The band of the O-H stretch of hydrogen-bonded OH bonded to Si (the lower in wavenumber of 2 such; one mode per cell) at the reacting site before the step O-H* + SiMe3(OEt) → O-SiMe2(OEt)* + CH4 on amorphous SiO2 with 4.1 OH per nm² (1.5 nm² cell) was studied in r2SCAN+rVV10 (remark: one small patch, and a learned potential made the glass), where its average interatomic distance in the bonds that stretch equals 0.978 Å, its bond-projected interatomic force constant in Cartesian coordinates equals 41.0 eV/Å² and its HB length (H...O) equals 1.68 Å.
Within optB88-vdW//rev-vdW-DF2, loss of one I from adsorbed SiIOC(CH₃)(CHC(CH₃)(O)) to adsorbed SiOC(CH₃)(CHC(CH₃)(O)) plus adsorbed I on Sc/Si-terminated ScSi(010) in the c < a < b setting (remark: the same calculation in rev-vdW-DF2 missed its lab check) is found to have a transition-state energy relative to the adsorbed reactant of 0.06 eV.
Within ωB97M-V//ωB97X-D3(BJ), the gas-phase ligand exchange Ta((CH3)3CN)(N(CH3)2)3 + SiH2Cl2 → TaH((CH3)3CN)(N(CH3)2)2 + SiHCl2N(CH3)2 is found to have an Eckart κ(T) for the highest transition state at T = 100 °C of 1, an Eckart κ(T) for the highest transition state at T = 200 °C of 1, an Eckart κ(T) for the highest transition state at T = 300 °C of 1 and an Eckart κ(T) for the highest transition state at T = 400 °C of 1.
(CH₃)₃CNH₂* dissociation to CH₃C(CH₂)(CH₃)NH₂* and H* on the Mo(110) surface with 2.3 preadsorbed EtCp ligands per nm² (1.75 nm² cell) was studied in optB88-vdW//rev-vdW-DF2 (remark: the same calculation in rev-vdW-DF2 missed its lab check on clean surfaces' barriers; any barrier to entering the layer is left out), where its transition-state level on the energy profile, with the gas-phase reactant as zero equals -0.03 eV.
Within rev-vdW-DF2, the reaction Ti(N(CH3)2)3Cp(g) → TiN(s) + 21/4 C(s) + N2(g) + 23/4 CH4(g) (remark: this method missed its lab check, putting depositions too far uphill) is found to have a reaction energy (electronic) of -5.48 eV, a free energy change of the reaction at 200 °C, 1 bar of each gas of -9.45 eV, a free energy change of the reaction at 300 °C, 1 bar of each gas of -10.17 eV and a free energy change of the reaction at 400 °C, 1 bar of each gas of -10.88 eV.
C on O's site next to F on O's site in bixbyite In2O3 (space group Ia-3) (charge 0, spin 1/2, about C1 symmetry, nucleus: O with 4 In at 2.13 to 2.22 Å, 3.42 Å from the atom with the most spin) was studied in DD-PBE0 on HSE06 geometries (remark: this charge is never the stable one), where its a_iso(¹⁷O) equals -10.5 MHz, its A_dip(¹⁷O) (A∥ = A_iso + 2A_dip) equals -5.00 MHz, its ¹⁷O NQCC equals 1.39 MHz and its atomic spin population (Voronoi partitioning) equals 0.030 electrons.
Within HSE06, interstitial In near the a-Al₂O₃/a-InGa₃Zn₂O₈ interface (5.7 Å into the amorphous InGa3Zn2O8 from interface 2, bonded to 6 O at charge +3, bonded to 1 In + 3 O at charge +1) (remark: one site in one model; one charge is only metastable; the glass itself may hold the carrier; not converged with the cell's size; this method missed its lab check; includes rebonding) is found to have a Franck–Condon (vertical) transition level from charge +2 to +3, above E_v of a-InGa₃Zn₂O₈ of 1.78 eV, an ionic relaxation energy in charge state +3 after a vertical transition from charge state +2 of 1.82 eV and a mass-weighted displacement ΔQ between charge states +3 and +2 of 21.6 amu^½ Å.
Interstitial O in InAlP2 (space group P-4m2) (with the pure elements as reservoirs) was studied in HSE06 (remark: a lower state may be missing; not checked against measurements), where its E_form (E_F at midgap) equals -2.04 eV, its equilibrium charge state for a mid-gap Fermi level equals 0.00 e, its ΔE_f(q = 0) with the Fermi energy at the VBM equals -2.04 eV and its ΔE_f(q = -2) with the Fermi energy at the VBM equals 1.46 eV.
The Zr–Zr complex (Zr(Al)–Zr(Al)) in AlN (charge -1, spin 1/2, about Cs symmetry, nucleus: N with 3 Al at 1.83 to 1.87 Å and 1 Zr at 2.12 Å, 2.12 Å from the atom with the most spin, mean of 2 alike) was studied in PBEsol on HSE06 geometries, where its isotropic hyperfine parameter A_iso of ¹⁴N equals 0.49 MHz, its ¹⁴N anisotropic hyperfine constant b (A∥ = a + 2b) equals 1.26 MHz, its quadrupolar coupling constant C_Q for nitrogen-14 equals -0.83 MHz and its atomic spin population (Voronoi partitioning) equals 0.037 electrons.
Within r2SCAN, an O atom (bonded to 1 In and 3 Zn at 1.96 to 2.17 Å) in indium zinc oxide (amorphous, 1 In per 2 Zn) (defect-free, quenched sample 6) (remark: such values missed their lab check; a learned potential made the glass) is found to have a ¹⁷O quadrupolar coupling constant C_Q of -1.18 MHz and an asymmetry η_Q of the quadrupole coupling tensor of 0.47.
Cd on Ga's site next to F on N's site in wurtzite GaN (space group P63mc) (charge 0, spin 1/2, about C1 symmetry, nucleus: Ga with 3 N at 1.94 to 1.96 Å, with the most spin) was studied in DD-PBE0 on HSE06 geometries (remark: this charge is never the stable one), where its C_Q(⁶⁹Ga) equals 36.4 MHz and its atomic spin population (Voronoi partitioning) equals 0.302 electrons.
An O atom (of a hydroxyl; neighbours Zn at 2.02 Å (which has 4 O), In at 2.21 Å (6 O), In at 2.42 Å (5 O); H at 0.986 Å; 0.99 Å from the defect) at interstitial H (charge -1; as a hydroxyl; nearest metals Zn at 2.5 Å, Zn at 2.5 Å, Zn at 2.6 Å, Zn at 2.7 Å and In at 2.9 Å) in indium zinc oxide (amorphous, 1 In per 5 Zn) was studied in r2SCAN ΔSCF (remark: a learned potential made the glass; it may ionize in a larger cell; metals trap two of the electrons, and in HSE06 such forms are almost never as stable as charge +1; includes a lasting rearrangement of the glass; without the cell's charged background, about 0.2 eV higher per unit of positive charge), where its core-electron binding energy shift ΔCEBE of O 1s from the O mean in the defect-free film equals 1.37 eV.
Within LAK on r2SCAN geometries, an In atom (bonded to 6 O; 2.80 Å from the defect) at interstitial H (charge -1; as a hydroxyl; nearest metals Zn at 2.4 Å, Zn at 2.6 Å, In at 2.7 Å, In at 2.8 Å and In at 2.8 Å) in indium zinc oxide (amorphous, 2 In per 1 Zn) (remark: such values missed their lab check, which had only other elements; a learned potential made the glass; it may ionize in a larger cell; metals trap two of the electrons, and in HSE06 such forms are almost never as stable as charge +1) is found to have a ¹¹⁵In quadrupole coupling C_Q (eQV_zz/h) of -178 MHz.
a single Mg adatom on Rh(100) was studied in r2SCAN+rVV10 (remark: this method missed its lab check on metal adatoms; the program warned about an electronic state), where its E_ads (vs. isolated atom, negative = bound) equals -3.331 eV.
Within r2SCAN, an O atom (bonded to 1 Ga and 2 Zn; to 1 Ga and 3 Zn without the defect; 2.72 Å from the defect) at an O vacancy (charge 0; the missing O was bonded to 2 Ga and 2 Zn; nearest metals Ga at 1.5 Å, Ga at 1.6 Å, Zn at 2.5 Å, Zn at 2.8 Å and Zn at 3.3 Å) in a-InGaZnO (In:Ga:Zn = 1:1:4) (remark: not checked against measurements; a learned potential made the glass; includes a lasting rearrangement of the glass; with the core hole its sign may differ) is found to have an O 1s BE shift (initial state only) vs. mean O BE of the defect-free film of -0.07 eV and an O 1s binding energy shift without final-state effects, relative to the same atom in the absence of the defect of -0.04 eV.
the reaction SiH₃Cl* → SiH₃* + Cl* on Ru/Si-terminated CsCl-type RuSi(110) with 3.1 PF₃ per nm² preadsorbed (0.97 nm² cell) was studied in harmonic transition-state theory on RPBE//rev-vdW-DF2 (remark: it may split as it lands; the barrier may be too high, as the path starts above the reactants' lowest state), where its log10 of the forward rate coefficient in s⁻¹ at 200 °C equals 2.9, its log10 of the forward rate coefficient in s⁻¹ at 300 °C equals 4.6 and its log10 of the forward rate coefficient in s⁻¹ at 400 °C equals 5.8.
the F-43m GaSb host with magnesium incorporated at 3.12% of the gallium lattice positions (5.5×10²⁰ cm⁻³) (periodic array of neutral dopants, at the undoped r2SCAN+rVV10 lattice, no spin-orbit coupling) was studied in LAK on r2SCAN geometries (remark: the same calculation in HSE06 missed its lab check), where its theoretical change in the gap between the host-like VBM and CBM on doping equals 0.011 eV.
Within r2SCAN, InAlP₂ (space group P-4m2) with 12.5% of the Al atoms replaced by Si (1.4×10²¹ cm⁻³) (ordered alloy, periodic array of neutral dopants, at the undoped r2SCAN lattice, no spin-orbit coupling) (remark: the same calculation in HSE06 missed its lab check) is found to have a m*_opt ∥ c (undoped host, rigid bands, same n) of 0.370 m₀ and an optical effective mass for E ⊥ c (pure host, rigid bands, equal electron count) of 0.497 m₀.
Within optB86b-vdW on r2SCAN geometries, Na migration by the vacancy mechanism in Ti2N (space group P42/mnm) (on Ti's site, paired with a vacancy of Ti) (remark: not checked against measurements) is found to have a vacancy–solute binding energy, positive for attraction of 0.32 eV.
Within HSE06 ΔSCF on r2SCAN+rVV10 geometries, a C atom (bonded to 3 H and O) of intact adsorbed MeOH on F-terminated rutile TiO₂(110) (terminal F: 5.2 nm⁻², bridging F: 5.2 nm⁻²) (coverage 0.87 per nm²) (remark: its lab check passed, but had no case like this; one of several forms of this termination; the surface is metastable, as it has a lower form) is found to have a C 1s BE (vs. E_vac of the adsorbate-free surface, one-point calibration to experiment) of 293.02 eV.
Within ωB97M-V//r2SCAN+rVV10, SiH(NMe2)3 adsorbed on bare InP(110) (coverage 0.68 per nm², intact) (remark: the same calculation in r2SCAN+rVV10 missed its lab check) is found to have an electronic adsorption energy ΔE_ads, exothermic negative of -1.29 eV.
Within PBEsol ΔSCF on HSE06 geometries, a Si atom (bonded to 4 O at 1.61 to 1.63 Å; 2.3 Å from the defect's centre; 4.2 Å into the amorphous SiO2 from the interface) at an O vacancy (charge +2; 6.2 Å into the amorphous SiO2 from the interface) in a stack of amorphous SiO₂ with a monoclinic HfO₂(001) overlayer (remark: atoms' shifts narrowly missed their lab check; one small model of the interface; includes a wider rearrangement of the stack; not converged with the cell's size; the frozen core made Si's shifts 12% too large in test molecules) is found to have a Si 2p CLS vs. the same atom with the defect absent of 0.54 eV, a Si 2p ΔBE, initial-state part (with defect minus without, same atom) of 0.61 eV and a final-state component of the Si 2p CLS vs. the same atom in the defect-free cell of -0.07 eV.
Within DD-PBE0 on HSE06 geometries, a Hf atom occupying an Y lattice site (Hf(Y)) in C-type Y₂O₃ (charge 0, spin 1/2, on the Y site with 6 O at a mean 2.28 Å, about C1 symmetry, nucleus: Y with 6 O at 2.24 to 2.38 Å, 3.82 Å from the atom with the most spin) is found to have an atomic spin population (Voronoi partitioning) of 0.158 electrons.
Within optB88-vdW//rev-vdW-DF2, the reaction Al(N(CH3)2)2(CH3O)* → Al(N(CH3)2)2* + CH3O* on Al-terminated D023-ZrAl3(110) (remark: the same calculation in rev-vdW-DF2 missed its lab check) is found to have a transition-state energy relative to the adsorbed reactant of 0.78 eV and a transition-state level on the energy profile, with the gas-phase reactant as zero of -2.68 eV.
Zn on Al's site next to interstitial H in α-Al2O3 (space group R-3c) (charge +2, spin 1, about C1 symmetry, nucleus: O with 4 Al at 1.88 to 2.03 Å, 4.46 Å from the atom with the most spin) was studied in HSE06, where its p-projected spin magnetization within the atom's PAW sphere equals 0.148 electrons.
Within r2SCAN+rVV10, a polar Pca2_1 Hf₀.₅Zr₀.₅O₂(001) slab between the (110) faces of two molybdenum electrodes shorted together (8 cation planes thick, ordered alloy, bcc Mo strained to fit the film, single domain, polarization counted from cubic fluorite, with Ge in place of all the outermost cations at its top interface, polarized toward the top interface) (remark: not checked against measurements; an interface reacted) is found to have a zero-field out-of-plane polarisation of the structure at the film centre, referenced to the cubic fluorite phase of 49.7 μC cm⁻², an electric flux density D at mid-thickness of the film of 48.4 μC cm⁻² and a mid-film ε_⊥ (vs. bulk clamped to the film's in-plane lattice) of 0.2 %.
Ga diffusing by the vacancy mechanism in TaSi₂ (space group #180) (on Si's site, paired with a vacancy of Si) was studied in optB86b-vdW on r2SCAN geometries (remark: not checked against measurements; activation energies built on it missed their lab check), where its migration energy in the (001) plane equals 0.73 eV, its upper-bound activation energy for migration in three dimensions equals 0.83 eV and its highest saddle-point energy for solute jumps, relative to the most stable solute–vacancy pair equals 0.49 eV.
Within r2SCAN molecular dynamics, the recoil ejection of ZnCl from the surface of initially bare amorphous InGaZnO4, then modified (added HCl: 6.0 per nm²) (kick along the outward normal to the group ZnCl as a whole, which has 1 Zn-O and 2 Zn-Cl bonds to the surface and whose Zn lies 1.76 Å below the highest atom, 1.16 nm² cell at 0 K, one trajectory after a recoil of 4.814 eV, the departing fragment being the kicked atoms with any ligands that hung on them, less any that have broken away) (remark: may be off, as the trajectory didn't conserve energy well; a learned potential made the glass) is found to have a retarding force on the leaving fragment at 181.3 fs of 1.12 eV/Å and a retarding force on the leaving fragment at 245.8 fs of 0.28 eV/Å.
An O atom (bonded to 1 In and 2 Ga; 3.69 Å from the defect) at interstitial H (charge -1; as a hydroxyl; nearest metals Ga at 2.5 Å, In at 2.7 Å, Ga at 2.8 Å, Ga at 3.0 Å and In at 3.1 Å) in indium gallium oxide (amorphous, 1 In per 2 Ga) was studied in r2SCAN (remark: such values missed their lab check; a learned potential made the glass; metals trap two of the electrons, and in HSE06 such forms are almost never as stable as charge +1), where its ¹⁷O quadrupolar coupling constant C_Q equals 5.37 MHz and its asymmetry η_Q of the quadrupole coupling tensor equals 0.57.
OH⁻-driven cleavage of the Si-O linkage of Si(OH)₃-OH in water (1 further explicit water, etchant at 1 mol/L, associative path) was studied in PBE0-D3(BJ)/SMD//B3LYP-D4 (remark: this method missed its lab check; the change with temperature is unreliable; with so few waters the barrier may be far off), where its decadic logarithm of the Eyring–Polanyi rate per bond in s⁻¹ at 80 °C with etchant at 1 mol dm⁻³ equals 4.9.
The band of the rock of CH3 bonded to Si (the higher in wavenumber of 2 such; 2 modes per cell) at the reacting site after the step N-H* + SiMe2(NMe2)2 → N-SiMe2(NMe2)* + HNMe2 on (0001)-oriented β-Si₃N₄ with 6.0 NH₂ and 6.0 NH surface species per nm² (1.5 nm² cell) was studied in PBEsol (remark: not checked against measurements; the product may have lower forms), where its IR band intensity per simulation cell (electric field along the surface normal) equals 10 km/mol.
Within HSE06 on r2SCAN geometries, a-InGaZnO (In:Ga:Zn = 2:3:1) (defect-free) (remark: such values missed their lab check; a learned potential made the glass) is found to have an ensemble average of the mean ¹⁷O C_Q magnitude over 8 quenched structures of 4.32 MHz, an average absolute oxygen-17 quadrupole coupling constant C_Q (smallest of 8 quenched samples) of 4.08 MHz, an average magnitude of the ¹⁷O quadrupole coupling constant C_Q, highest of 8 melt-quenched structures of 4.54 MHz, a 1σ spread in mean magnitude of C_Q for ¹⁷O between 8 independently quenched samples of 0.16 MHz, a mean size of the quadrupole coupling C_Q of ⁶⁷Zn, mean over 8 quenched samples of 22.0 MHz and a minimum mean magnitude of the ⁶⁷Zn nuclear quadrupole coupling constant C_Q over 8 quenched samples of 19.7 MHz.